{"compound": "ReCoP", "space_group": "Pnma", "system": "+2.25% shear strain between [010] and [100]", "method": "DFT (PBEsol)", "density of states within about 0.4 eV of the Fermi level [states/eV per atom]": 0.809}
{"compound": "RuNbO₄", "space_group": "Cmmm", "method": "DFT (PBEsol)", "density [g/cm³]": 6.469, "mean distance to the nearest neighbour [Å]": 1.997, "lattice constant a [Å]": 6.495, "lattice constant b [Å]": 6.596, "lattice constant c [Å]": 3.092, "mean distance from the Ru site to its 6 nearest neighbours [Å]": 1.996}
{"compound": "LiLaMo₂O₈", "space_group": "I4̄", "system": "pressurized to 8 GPa", "method": "LAK", "remark": "doubtful", "mean electron mass [m_e]": 4.82}
{"compound": "CdSn₃O₄", "space_group": "P3m1", "method": "DFT (PBEsol)", "volume [Å³/atom]": 18}
{"compound": "Ga₂NP", "space_group": "P4̄m2", "system": "uniaxially strained by -1.2% along [100]", "method": "SCAN", "volume [Å³/atom]": 15}
{"compound": "cinnabar-type HgTe", "method": "DFT (PBE)", "lowest optical phonon at the zone centre (negative if imaginary) [cm⁻¹]": 15.21}
{"compound": "InGaSc2N4", "space_group": "P-42m", "system": "on the lattice of InGaAl2N4", "method": "SevenNet-l3i5+D3(BJ) (machine-learned potential)", "shear modulus (Hill average) [GPa]": 27.69, "Young's modulus (Hill average) [GPa]": 80.26, "elastic constant C11 [GPa]": 280.2, "elastic constant C12 [GPa]": 267.8, "elastic constant C13 [GPa]": 249.5, "elastic constant C33 [GPa]": 282.6}
{"compound": "Hf₂Au", "space_group": "I4/mmm", "method": "DFT (PBEsol)", "density of states within about 0.2 eV of the Fermi level [states/eV per atom]": 0.363, "mean Fermi velocity [10⁵ m/s]": 4.939}
{"compound": "Sc₂InAl₂N₅", "space_group": "C2/m", "method": "PW91", "remark": "doubtful", "hole mass (harmonic mean over directions) [m_e]": 0.714}
{"compound": "Sn₃SiGe₄", "space_group": "P4̄3m", "system": "(001)-plane biaxial strain: +0.8%", "method": "PET-MAD-S 1.6 (machine-learned potential)", "volume [Å³/atom]": 27}
{"compound": "Sr₆Mn₂Rh₃O₁₅", "space_group": "R32", "method": "PBE+U", "largest spin moment on one atom [μB]": 3.020}
{"compound": "Mo₄S₃Se₄Te", "space_group": "P3m1", "method": "r²SCAN+D3(BJ)", "calculated smallest direct gap [eV]": 0.707}
{"compound": "LaInOTe", "space_group": "R3m", "method": "MACE-MPA-0 (machine-learned potential)", "bulk modulus [GPa]": 54}
{"compound": "HfTiNbN₃", "space_group": "P3m1", "method": "WC", "density of states within about 0.4 eV of the Fermi level [states/eV per atom]": 0.412}
{"compound": "Hf7CN6", "space_group": "R-3m", "system": "+2% biaxial strain in the (0001) plane", "method": "vdW-DF", "density of states within about 0.4 eV of the Fermi level [states/eV per atom]": 0.290}
{"compound": "VNiCu", "space_group": "Imm2", "system": "uniaxially strained by -3% along [001]", "method": "DFT-LDA", "remark": "doubtful: the k-mesh, or the interpolation on it, may be too coarse", "density of states at the Fermi level [states/eV per atom]": 0.666}
{"compound": "Li2TaNbO6", "space_group": "Fm-3m", "method": "r2SCAN meta-GGA", "remark": "doubtful", "mean electron mass [m_e]": 0.43}
{"compound": "CsCl-type NiGa", "system": "(110)-plane biaxial strain: -3%", "method": "SevenNet-0 (machine-learned potential)", "lowest optical phonon at the zone centre (negative if imaginary) [cm⁻¹]": 145.7}
{"compound": "Ta₂W₃Ge₂Si₈", "space_group": "Fmm2", "method": "r2SCAN meta-GGA", "density of states within about 0.4 eV of the Fermi level [states/eV per atom]": 0.237}
{"compound": "TiCrAlC", "space_group": "P3m1", "system": "pressurized to 6 GPa", "method": "DFT (PBE)", "calculated band gap [eV]": 0.0}
{"compound": "Cd₇ZnS₄Te₄", "space_group": "R3m", "system": "uniaxially strained by +2% along [0001]", "method": "Stillinger-Weber (force field)", "volume [Å³/atom]": 28}
{"compound": "NiW₂", "space_group": "Fm3̄m", "method": "RPBE", "energy of formation [eV/atom]": 0.8}
{"compound": "Y₂ScAlO₆", "space_group": "P6̄m2", "system": "pressurized to 1.5 GPa", "method": "PET-OMAD-S (machine-learned potential)", "volume [Å³/atom]": 12}
{"compound": "YSc₂InN₄", "space_group": "R3m", "method": "DFT (PBE)", "lowest optical phonon at the zone centre (negative if imaginary) [cm⁻¹]": 94.00, "mean electronic relative permittivity": 9.811, "long-wavelength refractive index (mean over directions)": 3.132}
{"compound": "BaAlGa", "space_group": "P6̄m2", "method": "PET-MAD-S 1.6 (machine-learned potential)", "shear modulus (Hill average) [GPa]": 25.54, "Young's modulus (Hill average) [GPa]": 62.84, "elastic constant C11 [GPa]": 83.09, "elastic constant C12 [GPa]": 19.70, "elastic constant C13 [GPa]": 24.38, "elastic constant C33 [GPa]": 52.36}
{"compound": "Hf₃ZrO₈", "space_group": "C2/c", "method": "DFT (PBEsol)", "volume [Å³/atom]": 11}
{"compound": "SrAl₂PbO₆", "space_group": "Imm2", "method": "HSEsol", "calculated band gap [eV]": 1.3}
{"compound": "PtInSn", "space_group": "P4/mmm", "method": "DFT (PBEsol)", "energy of formation [eV/atom]": -0.5}
{"compound": "TiSi2O6", "space_group": "C2", "method": "DFT (PBE)", "calculated band gap [eV]": 4.3}
{"compound": "AlBNAs", "space_group": "P6̄m2", "system": "pressurized to 3 GPa", "method": "PBE+D3", "lowest optical phonon at the zone centre (negative if imaginary) [cm⁻¹]": -65.21}
{"compound": "Ba2ZrTiO6", "space_group": "Fm-3m", "method": "DFT (PBE)", "shear modulus (Hill average) [GPa]": 97.27, "Young's modulus (Hill average) [GPa]": 241.8, "elastic constant C11 [GPa]": 285.8, "elastic constant C12 [GPa]": 91.98, "elastic constant C44 [GPa]": 97.51}
{"compound": "CrBr2", "space_group": "P-1", "system": "-0.5% biaxial strain in the (001) plane", "method": "PBE+D3(BJ)", "volume [Å³/atom]": 25}